{"formula": "YGa2", "sg": "Imma", "xc": "r2SCAN", "unscreened free-carrier plasma energy ħω_p [eV]": 4.12, "lowest unscreened intraband plasma energy over electric-field directions [eV]": 3.76, "position of the lowest plasmon resonance [eV]": 14.35, "solar energy absorption of an opaque layer [%]": 44, "luminous transmittance T_lum for a 10 nm thin film [%]": 20, "hyperbolic bandwidth [eV]": 0.00}
{"formula": "Ca2RhPdN", "sg": "P4/mmm", "xc": "r2SCAN", "unscreened free-carrier plasma energy ħω_p [eV]": 4.40, "lowest unscreened intraband plasma energy over electric-field directions [eV]": 2.75, "position of the lowest plasmon resonance [eV]": 8.89, "negative of the ratio of the real to the imaginary part of the permittivity at 633 nm": 0.67, "solar energy absorption of an opaque layer [%]": 38, "luminous transmittance T_lum for a 10 nm thin film [%]": 40}
{"formula": "Nb2FeSi3", "sg": "P6_3/mmc", "xc": "r2SCAN", "unscreened free-carrier plasma energy ħω_p [eV]": 2.72, "lowest unscreened intraband plasma energy over electric-field directions [eV]": 2.52, "position of the lowest plasmon resonance [eV]": 21.67, "solar energy absorption of an opaque layer [%]": 45, "luminous transmittance T_lum for a 10 nm thin film [%]": 16, "hyperbolic bandwidth [eV]": 0.00}
{"formula": "La2Ga2Ge", "sg": "C2/m", "xc": "r2SCAN", "unscreened free-carrier plasma energy ħω_p [eV]": 2.55, "lowest unscreened intraband plasma energy over electric-field directions [eV]": 2.39, "position of the lowest plasmon resonance [eV]": 12.85, "solar energy absorption of an opaque layer [%]": 48, "luminous transmittance T_lum for a 10 nm thin film [%]": 27, "hyperbolic bandwidth [eV]": 0.00}